First-principles data

Q: What does DFT-r2SCAN give for a silver atom occupying a zinc lattice site in rhombohedral Mg4Zn3O7 (R3) (1 out of 6)?
A: The calculated largest energy gap near the Fermi level is 1.842 eV and the calculated HOMO-LUMO gap is 0.427 eV.

Task: estimate the r2SCAN+SOC result for a lead atom occupying a tantalum lattice site (site 2 of 3) in trigonal ZrTaC2 (P3m1) (1 out of 9) (remark: doubtful: it includes the strain energy of another functional's geometry).
Answer: substitution energy E_sub 7.96 eV